Simulation summary

With r²SCAN, we obtain for Ru segregated to the Σ11 (113)[11̄0] symmetric tilt GB in face-centred cubic Ir (1.17 solutes per nm² of boundary) (remark: this method missed its lab check; the solute's site lies off the boundary plane) an impurity segregation energy at its preferred segregation site, relative to its preferred site in bulk iridium (negative if bound) of -0.01 eV.